Simulation summary

Within hybrid DFT (HSE06), Ti2V3 (Fmmm) is found to have a volume of 15 Å³/atom.
Ag2AlSr2 (Immm) was studied in DFT (r2SCAN), where its volume equals 27 Å³/atom.
Fe2NiPt3 (C2/m) was studied in DFT-PBEsol, where its volume equals 13 Å³/atom.
Within DFT (r2SCAN), GeSi2Zr2 (C2/c) is found to have a volume of 17 Å³/atom.
Within AM05, CaIn3Zn (I4mm) is found to have a volume of 24 Å³/atom.
Within r2SCAN+D3(BJ)-ATM, Cl6LaRb3 (R-3) is found to have a volume of 37 Å³/atom.
Within LAK, Hf4N (Pm-3m) is found to have a volume of 19 Å³/atom.
Within SevenNet-0 (machine-learned potential), GeI6SbTl (P312) is found to have a volume of 46 Å³/atom.